Relaxed structures from a DFT study of an O vacancy near the interface of amorphous ZrO2 on amorphous Al2O3

They can include metastable forms and reference structures, such as a clean host or a free molecule. Learned potentials proposed many of the starting structures, and made any amorphous part.

A reaction's end (Al52H2O157Zr40), relaxed in HSE06:
251
Lattice="11 0 0 0 11 0 0 0 23.5601" pbc="T T T"
Al 3.285 7.13 0.034
O 0.721 4.505 0.138
Zr 0.02 6.542 0.188
Zr 4.635 2.264 0.418
Zr 1.117 9.472 0.388
O 9.635 3.068 0.501
O 3.726 5.408 0.517
O 7.144 7.263 0.522
O 2.328 0.15 0.552
Zr 8.133 1.817 0.798
Zr 4.478 9.968 0.976
O 10.078 8.27 1.117
Zr 8.044 8.921 1.087
O 1.694 7.564 1.211
O 4.385 7.765 1.361
O 7.438 4.955 1.529
O 8.561 10.963 1.468
O 0.917 1.937 1.672
O 6.284 9.794 1.773
Zr 5.323 5.764 1.876
O 4.333 1.1 1.987
O 5.01 3.689 1.984
O 10.201 5.749 2.054
Zr 0.041 3.792 2.174
O 0.81 9.82 2.394
O 6.972 1.673 2.576
O 3.365 9.873 2.637
Zr 2.179 0.622 2.744
O 1.59 4.352 3.143
Zr 2.914 7.928 3.124
Zr 10.597 8.138 3.134
O 8.423 8.969 3.184
Zr 8.328 5.276 3.29
O 3.874 6.162 3.321
O 6.629 6.562 3.379
Zr 7.354 10.833 3.386
O 9.478 3.496 3.516
Zr 5.198 2.444 3.611
O 1.2 7.151 3.841
O 3.356 1.628 4.129
O 7.006 3.955 4.267
O 9.353 6.885 4.304
O 8.92 0.533 4.469
O 1.069 0.809 4.469
O 4.441 3.986 4.673
Zr 2.677 5.053 4.661
O 6.21 9.657 4.653
Zr 7.389 7.88 4.85
O 3.414 8.469 5.002
O 10.759 9.04 4.979
O 6.445 1.514 5.127
Zr 8.339 2.505 5.077
Zr 10.592 10.954 5.537
O 1.872 3.441 5.667
O 7.462 6.059 5.884
Zr 2.417 1.48 6.02
Zr 5.823 4.783 6.03
O 1.489 5.968 6.143
Zr 10.744 7.141 6.119
Zr 4.662 9.454 6.096
O 10.115 5.105 6.21
O 8.472 8.751 6.247
O 4.18 0.436 6.277
O 10.093 2.015 6.277
H 5.952 7.946 6.275
O 4.051 5.872 6.45
O 7.74 3.458 6.734
O 1.356 10.93 6.801
O 4.888 3.207 7.172
Zr 0.679 4.142 7.162
Zr 5.762 1.368 7.444
O 1.122 8.166 7.365
O 9.944 10.512 7.515
O 7.792 0.845 7.646
Zr 8.479 5.24 7.609
Zr 2.78 6.899 7.695
O 5.894 10.212 7.817
O 1.606 2.364 7.904
O 9.795 6.971 7.875
O 3.784 8.714 7.92
Zr 7.904 9.706 7.852
O 6.381 5.231 8.007
Zr 9.56 1.654 8.264
O 10.013 3.755 8.444
O 1.583 5.382 8.51
Zr 0.723 9.865 8.458
H 7.74 7.824 8.669
O 3.977 0.916 8.822
Zr 5.08 4.151 9.046
O 6.124 2.362 9.245
O 0.031 0.773 9.495
O 4.121 6.002 9.462
Zr 4.318 9.997 9.533
O 8.504 5.514 9.642
Zr 2.257 1.728 9.749
O 8.629 9.722 9.744
O 3.209 3.591 9.8
O 2.188 10.389 9.795
Zr 9.372 7.449 9.921
O 0.059 8.691 10.012
O 8.94 2.176 10.114
O 2.285 7.37 10.174
O 5.8 8.535 10.201
Zr 2.166 5.311 10.456
Zr 9.595 4.082 10.646
O 5.83 10.966 10.625
O 0.795 3.79 10.667
O 5.615 4.018 11.083
O 10.538 6.092 11.117
Zr 4.515 7.243 11.061
Zr 5.643 1.876 11.165
Zr 7.288 9.686 11.263
Zr 10.152 0.838 11.44
O 3.721 1.55 11.425
O 3.638 9.065 11.409
Zr 1.531 8.912 11.517
O 8.359 7.885 11.601
O 1.289 1.454 11.709
O 8.162 0.43 11.996
O 8.252 4.454 12.198
O 3.236 5.957 12.187
O 6.151 6.552 12.224
O 10.168 2.7 12.252
Al 6.53 4.82 12.3
O 10.95 10.118 12.276
Al 0.864 3.178 12.356
Al 2.727 1.224 12.887
Al 10.749 6.286 12.872
O 6.444 2.152 12.995
O 1.126 7.457 12.983
Al 7.519 7.371 13.14
O 0.638 4.782 13.23
O 6.95 9.135 13.216
O 2.104 10.493 13.398
O 2.201 2.901 13.526
Al 8.104 1.38 13.563
O 9.085 6.357 13.706
O 4.238 0.66 13.826
Al 2.75 6.612 13.801
O 9.809 0.749 13.872
O 6.616 4.651 14.069
Al 0.313 10.688 14.051
Al 8.402 4.579 14.15
O 3.542 8.212 14.159
Al 5.6 1.548 14.444
Al 3.56 10.037 14.435
O 8.654 2.849 14.483
O 4.375 5.891 14.67
O 7.013 0.495 14.761
Al 1.503 4.087 14.832
O 6.761 7.337 14.928
Al 6.845 9.724 14.88
O 0.843 1.204 15.087
Al 10.221 2.126 15.104
O 1.94 5.835 15.237
Al 4.899 7.559 15.198
Al 5.396 4.646 15.32
O 10.808 9.648 15.394
O 10.824 3.833 15.513
O 5.169 9.517 15.461
O 5.202 2.849 15.584
O 8.22 9.189 15.85
O 8.423 5.224 15.985
O 3.051 10.807 15.958
Al 8.197 7.316 16.09
Al 2.177 1.344 16.221
O 2.376 3.195 16.161
O 9.972 7.089 16.393
O 9.62 1.226 16.511
Al 9.323 10.428 16.545
Al 10.229 5.191 16.617
Al 0.046 8.464 16.68
O 4.323 7.376 16.863
Al 2.237 6.248 16.98
O 5.845 4.904 17.074
Al 4.342 10.314 17.171
Al 5.488 2.43 17.341
O 1.614 7.92 17.333
O 5.271 0.759 17.446
Al 7.63 4.674 17.52
O 0.701 5.503 17.542
O 7.233 2.862 17.552
O 7.356 7.165 17.687
Al 8.489 1.661 17.756
O 10.353 9.707 17.816
O 8.017 10.979 17.825
O 2.455 1.55 17.93
Al 2.51 3.39 17.953
Al 5.616 7.639 18.003
O 9.568 4.38 18.122
O 3.173 5.182 18.058
O 5.54 9.364 18.204
O 2.964 10.07 18.388
O 4.377 3.177 18.59
Al 4.877 4.995 18.628
Al 2.115 8.657 18.869
Al 6.894 10.232 18.91
O 1.15 3.546 19.137
Al 0.131 5.045 19.22
O 9.108 2.055 19.328
O 7.602 5.121 19.265
Al 2.664 0.507 19.432
O 5.301 6.593 19.361
Al 10.681 10.376 19.424
Al 7.996 6.957 19.47
O 0.84 0.632 19.744
O 9.719 6.854 19.692
O 7.645 8.84 19.722
Al 8.797 3.835 19.778
O 0.665 8.981 19.851
O 1.107 6.242 20.16
O 3.033 7.92 20.152
O 6.684 0.417 20.287
Al 0.981 2.307 20.386
O 5.321 4.438 20.441
O 2.732 1.993 20.465
Al 3.953 3.215 20.562
Al 10.996 7.548 20.625
O 9.436 10.782 20.579
Al 8.244 1.278 20.72
O 10.246 4.217 20.74
O 3.743 10.635 20.743
Al 2.675 6.31 20.987
O 7.812 3.038 21.053
Al 5.695 6.083 21.164
O 7.246 6.96 21.198
O 2.961 4.528 21.322
Al 5.253 0.295 21.441
Al 7.224 8.698 21.429
Al 3.944 8.884 21.362
O 5.04 2.233 21.591
O 5.637 9.365 21.728
Al 6.352 3.471 21.83
O 4.298 6.954 21.919
O 0.445 2.401 22.099
O 0.029 8.059 22.338
Al 9.509 10.625 22.325
O 8.448 1.01 22.496
Al 10.341 3.848 22.551
O 6.353 5.078 22.582
O 1.923 6.345 22.636
O 8.368 9.309 22.629
O 9.409 5.501 22.927
O 3.093 8.937 23.015
Al 2.473 4.549 23.089
O 0.033 10.944 23.1
O 5.101 0.373 23.223
O 2.765 2.781 23.424
Al 1.277 1.542 23.49
O 6.57 2.704 23.491
Al 7.734 5.718 23.479

A reaction's end (Al52H2O157Zr40), relaxed in HSE06 under constraints:
251
Lattice="11 0 0 0 11 0 0 0 23.5601" pbc="T T T"
Al 3.278 7.129 0.09
O 0.701 4.508 0.156
Zr 0.008 6.556 0.168
Zr 4.618 2.219 0.425
Zr 1.098 9.46 0.394
O 9.604 3.083 0.526
O 7.128 7.298 0.453
O 2.286 0.141 0.591
O 3.723 5.401 0.558
Zr 8.116 1.792 0.815
O 10.082 8.284 1.057
Zr 8.032 8.945 1.054
Zr 4.477 9.968 1.072
O 1.648 7.551 1.277
O 4.364 7.746 1.44
O 8.58 10.951 1.414
O 7.398 5.003 1.526
O 0.862 1.947 1.679
O 6.303 9.815 1.775
Zr 5.304 5.744 1.914
O 4.329 1.042 1.997
O 4.983 3.639 2.016
O 10.195 5.845 2.086
Zr 0.031 3.808 2.166
O 0.734 9.814 2.387
O 6.941 1.61 2.571
O 3.299 9.837 2.712
Zr 2.069 0.578 2.767
O 1.594 4.339 3.135
Zr 10.598 8.088 3.07
O 8.486 8.952 3.108
Zr 2.936 7.896 3.247
Zr 8.307 5.354 3.272
O 3.893 6.105 3.38
O 6.647 6.666 3.368
O 9.495 3.618 3.537
Zr 7.439 10.793 3.482
Zr 5.174 2.346 3.593
O 1.185 7.124 3.937
O 3.279 1.588 4.109
O 9.083 0.779 4.157
O 7 4.003 4.22
O 9.35 6.928 4.373
O 0.975 0.733 4.469
O 6.022 9.559 4.47
O 4.451 3.88 4.719
Zr 2.707 4.939 4.664
Zr 7.45 7.97 4.829
Zr 8.358 2.546 4.993
O 10.824 8.982 4.971
O 6.52 1.455 5.095
O 3.438 8.345 5.131
Zr 10.368 10.868 5.514
O 8.394 9.739 5.585
O 1.8 3.385 5.679
O 7.382 6.17 5.887
Zr 2.318 1.403 5.974
Zr 5.872 4.729 6.02
Zr 10.94 7.17 6.042
Zr 4.736 9.497 6.077
O 1.623 5.917 6.155
O 4.147 0.447 6.274
O 9.986 1.944 6.281
O 10.213 5.236 6.348
O 4.167 5.85 6.481
O 7.762 3.569 6.653
O 1.286 10.867 6.776
O 4.932 3.221 7.206
Zr 0.735 4.133 7.249
O 1.125 8.093 7.434
Zr 5.734 1.359 7.506
Zr 8.492 5.334 7.537
O 9.912 10.464 7.543
O 9.372 7.425 7.627
H 6.687 7.897 7.557
Zr 7.841 9.634 7.56
O 7.751 0.811 7.71
Zr 2.895 6.887 7.67
O 5.835 10.242 7.824
O 1.591 2.32 7.924
O 3.814 8.689 7.941
O 6.438 5.243 8.047
Zr 9.523 1.606 8.267
O 10.023 3.724 8.429
H 6.854 7.934 8.359
Zr 0.716 9.878 8.441
O 1.571 5.449 8.544
O 4.013 0.947 8.858
Zr 5.104 4.184 9.055
O 6.156 2.389 9.262
O 10.986 0.72 9.514
O 8.655 5.631 9.543
O 4.109 6.035 9.464
Zr 4.325 9.999 9.526
O 8.471 9.381 9.57
Zr 2.282 1.745 9.768
O 3.214 3.613 9.785
O 2.204 10.412 9.775
Zr 9.47 7.498 9.931
O 0.1 8.703 10.041
O 8.957 2.195 10.131
O 5.79 8.501 10.202
O 2.317 7.396 10.307
Zr 2.162 5.334 10.489
Zr 9.627 4.082 10.614
O 5.851 10.954 10.622
O 0.817 3.772 10.652
O 5.606 4.02 11.091
O 10.633 6.103 11.109
Zr 4.482 7.27 11.106
Zr 5.652 1.869 11.154
Zr 7.308 9.643 11.191
O 3.732 1.566 11.44
O 3.672 9.126 11.436
Zr 10.184 0.87 11.462
O 8.442 7.856 11.6
Zr 1.569 8.95 11.562
O 1.309 1.46 11.716
O 8.209 0.382 11.946
O 8.258 4.476 12.128
O 3.26 5.913 12.215
O 6.174 6.563 12.21
O 10.192 2.742 12.253
Al 6.538 4.833 12.281
O 10.963 10.128 12.285
Al 0.892 3.19 12.36
Al 2.746 1.226 12.902
Al 10.789 6.291 12.874
O 6.47 2.119 12.976
O 1.151 7.471 13.019
Al 7.555 7.358 13.123
O 0.692 4.793 13.224
O 6.989 9.114 13.171
O 2.118 10.487 13.396
Al 8.114 1.353 13.533
O 2.213 2.891 13.541
O 9.119 6.326 13.693
O 4.247 0.657 13.838
O 9.828 0.762 13.847
Al 2.761 6.595 13.816
O 6.639 4.65 14.044
Al 8.423 4.574 14.132
O 3.563 8.199 14.137
Al 0.321 10.685 14.057
Al 5.624 1.531 14.443
O 8.659 2.842 14.45
Al 3.58 10.025 14.431
O 7.038 0.468 14.732
O 4.395 5.889 14.673
Al 1.521 4.075 14.844
Al 6.863 9.694 14.841
O 6.784 7.338 14.911
O 0.845 1.195 15.094
Al 10.221 2.126 15.094
Al 4.916 7.557 15.193
Al 5.421 4.644 15.304
O 1.956 5.821 15.255
O 5.187 9.507 15.431
O 10.809 9.644 15.392
O 10.827 3.833 15.499
O 5.223 2.855 15.553
O 8.226 9.181 15.842
O 8.425 5.218 15.975
O 3.042 10.773 15.956
Al 8.204 7.313 16.092
Al 2.181 1.321 16.23
O 2.379 3.176 16.173
O 9.978 7.086 16.39
O 9.604 1.223 16.493
Al 9.316 10.424 16.544
Al 10.226 5.185 16.616
Al 0.051 8.463 16.682
O 4.342 7.39 16.859
Al 2.225 6.235 16.996
O 5.846 4.895 17.066
Al 4.346 10.307 17.167
Al 5.482 2.438 17.317
O 1.617 7.913 17.341
O 5.258 0.768 17.366
O 7.229 2.855 17.537
Al 7.632 4.662 17.511
O 0.691 5.497 17.552
Al 8.482 1.654 17.749
O 7.36 7.159 17.684
O 10.352 9.709 17.811
O 8.017 10.971 17.827
O 2.446 1.531 17.94
Al 2.51 3.373 17.965
Al 5.624 7.643 18.007
O 9.557 4.367 18.114
O 3.169 5.176 18.065
O 5.556 9.373 18.2
O 2.98 10.063 18.399
O 4.374 3.166 18.578
Al 4.875 4.988 18.626
Al 2.127 8.651 18.878
Al 6.916 10.211 18.926
O 1.141 3.54 19.145
Al 0.118 5.041 19.231
O 9.096 2.053 19.322
O 7.592 5.11 19.256
Al 2.656 0.496 19.449
O 5.299 6.591 19.359
Al 10.676 10.374 19.424
Al 8 6.936 19.466
O 9.729 6.822 19.677
O 7.66 8.814 19.723
O 0.834 0.626 19.759
Al 8.783 3.826 19.776
O 0.66 8.973 19.834
O 1.109 6.222 20.182
O 3.021 7.913 20.181
O 6.672 0.408 20.284
Al 0.971 2.304 20.399
O 5.3 4.431 20.436
O 2.723 1.992 20.468
Al 3.942 3.211 20.58
Al 0 7.539 20.608
O 9.426 10.787 20.569
Al 8.229 1.276 20.714
O 10.226 4.208 20.746
O 3.715 10.622 20.769
O 7.787 3.032 21.043
Al 2.672 6.304 21.023
Al 5.684 6.073 21.164
O 7.25 6.933 21.193
Al 5.24 0.266 21.449
O 2.954 4.519 21.359
Al 7.225 8.671 21.43
Al 3.935 8.87 21.398
O 5.026 2.217 21.603
O 5.638 9.35 21.693
Al 6.339 3.451 21.846
O 4.295 6.944 21.942
O 0.431 2.407 22.112
O 0.045 8.051 22.312
Al 9.504 10.64 22.319
O 8.447 1.026 22.488
Al 10.316 3.844 22.564
O 6.336 5.062 22.576
O 8.378 9.314 22.595
O 1.928 6.344 22.677
O 9.393 5.497 22.939
Al 2.466 4.539 23.123
O 3.097 8.92 23.066
O 0.039 10.943 23.079
O 5.056 0.328 23.23
Al 1.247 1.53 23.504
O 6.546 2.684 23.504
O 2.748 2.769 23.453
Al 7.705 5.742 23.456

A reaction's end (Al52H2O157Zr40), relaxed in HSE06:
251
Lattice="11 0 0 0 11 0 0 0 23.5601" pbc="T T T"
Al 3.294 7.13 0.027
O 0.738 4.499 0.126
Zr 0.047 6.541 0.165
Zr 1.152 9.468 0.4
Zr 4.656 2.315 0.461
O 9.663 3.054 0.508
O 3.743 5.413 0.519
O 2.367 0.151 0.564
O 7.169 7.238 0.553
Zr 8.144 1.825 0.832
Zr 4.515 9.972 0.933
O 10.13 8.274 1.131
Zr 8.079 8.896 1.127
O 1.728 7.551 1.176
O 4.413 7.788 1.334
O 7.502 4.912 1.535
O 8.574 10.967 1.503
O 0.942 1.919 1.683
O 6.307 9.798 1.774
Zr 5.35 5.809 1.886
O 4.346 1.192 2.028
O 5.065 3.75 2.008
O 10.263 5.774 2.068
Zr 0.051 3.772 2.16
O 0.949 9.736 2.42
O 7.007 1.701 2.645
O 3.481 9.937 2.625
Zr 2.247 0.64 2.761
O 1.621 4.322 3.094
Zr 2.972 8.009 3.118
Zr 10.704 8.001 3.125
O 8.418 8.951 3.198
Zr 8.351 5.259 3.305
O 3.932 6.25 3.348
O 6.715 6.553 3.344
Zr 7.371 10.822 3.381
O 9.512 3.484 3.535
Zr 5.2 2.552 3.683
O 1.346 7.009 3.751
O 3.362 1.712 4.167
O 9.401 6.858 4.307
O 7.055 3.993 4.386
O 8.905 0.527 4.529
O 1.088 0.784 4.471
Zr 2.539 5.19 4.614
O 4.413 4.145 4.652
O 6.271 9.694 4.754
Zr 7.359 7.864 4.898
O 10.924 8.985 4.902
O 3.34 8.625 4.992
Zr 8.346 2.499 5.119
O 6.398 1.581 5.199
H 5.514 7.285 5.39
Zr 10.615 10.878 5.523
O 1.847 3.518 5.641
O 7.523 6.079 5.93
Zr 2.376 1.515 6.021
Zr 5.629 5.193 5.957
O 8.744 8.766 6.116
O 1.323 6.058 6.156
Zr 10.467 7.24 6.218
Zr 4.69 9.398 6.153
O 4.116 0.375 6.261
O 10.188 2.025 6.258
O 10.018 5.171 6.318
O 3.839 5.968 6.525
H 6.509 8.376 6.775
O 1.316 10.936 6.828
O 7.976 3.239 6.958
O 4.826 3.264 7.109
Zr 0.641 4.171 7.129
Zr 5.683 1.414 7.34
O 7.721 0.782 7.525
O 0.881 8.204 7.463
O 9.878 10.588 7.52
Zr 7.825 9.735 7.623
Zr 8.408 5.147 7.669
Zr 2.55 6.979 7.752
O 1.624 2.403 7.88
O 6.314 5.263 7.923
O 3.711 8.716 7.932
O 5.792 10.305 7.884
O 9.415 7.069 7.962
Zr 9.417 1.748 8.166
O 10.045 3.785 8.508
O 1.486 5.378 8.537
Zr 0.632 9.971 8.504
O 3.905 0.951 8.828
Zr 5.011 4.141 8.975
O 6.079 2.367 9.177
O 10.977 0.834 9.478
O 4.087 5.99 9.494
O 8.338 9.273 9.473
Zr 4.279 10.025 9.512
Zr 2.22 1.766 9.739
O 8.448 5.494 9.709
O 3.187 3.61 9.792
O 2.141 10.41 9.827
Zr 9.435 7.373 10.011
O 8.88 2.183 10.105
O 2.185 7.372 10.102
O 5.771 8.501 10.15
O 10.975 8.757 10.069
Zr 2.142 5.317 10.464
O 0.805 3.765 10.688
Zr 9.59 4.029 10.655
O 5.798 10.947 10.657
O 5.621 4.02 11.038
Zr 5.613 1.889 11.102
O 10.59 6.077 11.141
Zr 4.526 7.22 11.051
Zr 7.246 9.628 11.205
Zr 10.19 0.844 11.431
O 3.703 1.584 11.421
O 3.617 9.031 11.38
Zr 1.523 8.916 11.521
O 8.395 7.886 11.637
O 1.282 1.45 11.728
O 8.225 0.321 11.924
O 8.264 4.445 12.209
O 3.203 5.989 12.18
O 6.167 6.54 12.197
O 10.162 2.692 12.252
Al 6.542 4.802 12.264
O 10.972 10.129 12.285
Al 0.867 3.17 12.376
Al 2.734 1.223 12.888
O 6.479 2.108 12.92
Al 10.757 6.276 12.912
O 1.115 7.463 13.003
Al 7.515 7.355 13.146
O 0.638 4.769 13.248
O 6.89 9.109 13.167
O 2.116 10.492 13.402
Al 8.122 1.343 13.509
O 2.205 2.894 13.54
O 9.086 6.342 13.715
O 4.25 0.66 13.81
Al 2.744 6.624 13.809
O 9.815 0.74 13.861
O 6.606 4.636 14.042
Al 8.393 4.557 14.145
Al 0.324 10.686 14.059
O 3.542 8.216 14.163
Al 5.626 1.548 14.395
Al 3.573 10.041 14.435
O 8.643 2.824 14.463
O 7.024 0.474 14.707
O 4.377 5.892 14.66
Al 1.504 4.079 14.845
Al 6.843 9.708 14.841
O 6.766 7.332 14.917
O 0.839 1.199 15.096
Al 10.208 2.114 15.104
O 1.942 5.83 15.241
Al 4.899 7.559 15.197
Al 5.397 4.64 15.305
O 10.814 9.642 15.397
O 10.819 3.819 15.514
O 5.178 9.514 15.455
O 5.223 2.836 15.554
O 8.222 9.184 15.818
O 8.42 5.21 15.98
O 3.065 10.813 15.955
Al 8.201 7.312 16.086
Al 2.181 1.342 16.224
O 2.385 3.193 16.167
O 9.974 7.081 16.391
O 9.61 1.214 16.508
Al 9.317 10.417 16.544
Al 10.226 5.179 16.617
Al 0.048 8.458 16.686
O 4.337 7.375 16.862
Al 2.234 6.24 16.985
O 5.849 4.892 17.061
Al 4.353 10.317 17.172
Al 5.494 2.43 17.323
O 1.617 7.913 17.333
O 5.28 0.76 17.448
O 7.238 2.853 17.546
Al 7.635 4.659 17.518
O 0.702 5.491 17.538
O 7.364 7.173 17.684
Al 8.487 1.645 17.762
O 10.349 9.701 17.82
O 8.015 10.963 17.824
O 2.467 1.546 17.931
Al 2.526 3.385 17.959
Al 5.625 7.643 18.004
O 9.572 4.364 18.119
O 3.18 5.183 18.061
O 5.546 9.366 18.21
O 2.973 10.067 18.384
O 4.389 3.177 18.581
Al 4.889 4.995 18.625
Al 2.126 8.653 18.866
Al 6.897 10.23 18.925
O 1.164 3.538 19.139
Al 0.142 5.034 19.219
O 9.108 2.042 19.331
O 7.611 5.116 19.26
Al 2.683 0.503 19.432
O 5.319 6.591 19.357
Al 10.69 10.373 19.431
Al 8 6.957 19.473
O 0.857 0.626 19.747
O 9.725 6.847 19.682
O 7.645 8.84 19.739
Al 8.808 3.828 19.778
O 0.676 8.976 19.844
O 1.121 6.24 20.144
O 3.051 7.92 20.145
O 6.702 0.414 20.304
Al 1.001 2.3 20.391
O 5.34 4.438 20.438
O 2.753 1.989 20.463
Al 3.974 3.213 20.562
Al 0.003 7.541 20.612
O 9.455 10.779 20.6
Al 8.262 1.272 20.743
O 10.262 4.208 20.736
O 3.774 10.634 20.737
Al 2.691 6.306 20.974
O 7.838 3.037 21.069
Al 5.711 6.078 21.168
O 7.258 6.96 21.204
O 2.978 4.525 21.314
Al 3.965 8.882 21.357
Al 5.268 0.315 21.458
Al 7.238 8.698 21.454
O 5.065 2.239 21.585
Al 6.373 3.467 21.838
O 5.65 9.372 21.776
O 4.315 6.955 21.912
O 0.466 2.389 22.102
O 0.028 8.045 22.322
Al 9.525 10.62 22.35
O 8.466 1.006 22.523
Al 10.36 3.838 22.55
O 6.37 5.074 22.588
O 1.94 6.339 22.617
O 8.385 9.302 22.657
O 9.428 5.485 22.93
O 3.102 8.941 22.999
Al 2.491 4.552 23.085
O 0.053 10.937 23.124
O 5.123 0.418 23.24
O 2.785 2.787 23.429
Al 1.305 1.536 23.499
O 6.595 2.706 23.504
Al 7.758 5.694 23.497
